compound	symmetry	system	functional	²⁷Al nuclear quadrupole coupling constant (NQCC) [MHz]	atomic spin population (Voronoi partitioning) [electrons]
HfZrO<sub>4</sub>	Pc	Al–W defect pair (Al<sub>Zr</sub>–W<sub>Hf</sub>), polar orthorhombic phase, Hf and Zr in alternate (001) planes, charge -1, spin 1, about C1 symmetry, nucleus: Al with 6 O at 1.89 to 2.08 Å, part of the defect, 3.19 Å from the atom with the most spin	PBEsol on HSE06 geometries	2.51	0.006
theta-Al<sub>2</sub>O<sub>3</sub>	-	vacancy–H defect pair (V<sub>Al</sub>–H<sub>i</sub>), charge -1, spin 1/2, on the Al site with 4 O at a mean 1.77 Å, about Cs symmetry, nucleus: Al with 6 O at 1.87 to 1.97 Å, part of the defect, 3.56 Å from the atom with the most spin	PBEsol on HSE06 geometries	5.97	-0.001